single Nb adatom at a close-packed step of Pt(100) | r2SCAN+rVV10 (remark: the adatom is metastable, as it's lower once it enters or rearranges the surface) | d(Pt)_min at the bottom of the step 2.49 Å | Bader net atomic charge at the bottom of the step 1.56 e | magnitude of the Hirshfeld spin moment at the step's foot 0.00 μB